ordered Hf$_{1.5}$Ti$_{1.5}$Si$_{2}$ (Amm2, orthorhombic) by PET-MAD-S 1.6 (machine-learned potential) → G$_{VRH}$ 89.59 GPa, Young's modulus E in the Hill approximation 217.1 GPa, Γ-point frequency of the computational cell's topmost phonon branch 425.1 cm-1, ΔH$_{mix}$ relative to Hf$_{3}$Si$_{2}$ (P4/mbm) and Ti$_{3}$Si$_{2}$ (P4/mbm) 36.69 meV/atom, Hill-averaged Poisson ratio 0.212, longitudinal acoustic velocity (polycrystalline average) 5.561 km/s